Computed values

compound; case; method; remark; result
gallium-doped AlN, hexagonal BN-like polymorph with planarity enforced, 50% cation-site doping; stress-free, one quasi-random Al24Ga24N48 cell; DFT (PBEsol); -; "a lattice parameter 3.304 angstrom; c-axis lattice constant 4.429 angstrom"
Pca2_1 HfO₂:(Y,Sc) with 3.12% Y and 3.12% Sc on the cation sublattice and 1.56% charge-compensating V_O on the O sublattice; stress-free, one quasi-random Hf30YScO63 cell; r2SCAN meta-GGA; not checked against measurements; "a lattice parameter 5.250 angstrom; b-axis lattice constant 5.040 angstrom; c-axis lattice constant 5.081 angstrom"
yttrium-doped GaN, hexagonal BN-like polymorph with planarity enforced, 8.33% cation-site doping; clamped to the wurtzite phase's (0001) plane at +2% biaxial strain, one quasi-random Ga44Y4N48 cell; DFT-LDA; not checked against measurements; "a lattice parameter 3.270 angstrom; c-axis lattice constant 4.834 angstrom"
polar orthorhombic (Pca2_1) Hf₀.₅Zr₀.₅O₂, Mg on 3.12% of cation sites, compensating O vacancies on 1.56% of O sites, uncompensated O vacancies on 3.12% of O sites; stress-free, one quasi-random Zr16Hf15MgO61 cell; DFT (PBEsol); not checked against measurements; "a lattice parameter 5.213 angstrom; b-axis lattice constant 5.031 angstrom; c-axis lattice constant 5.057 angstrom"